r2SCAN meta-GGA gives YCu2Zn9 (I41/amd) an average volume per atom of 14.7 Å³ per atom.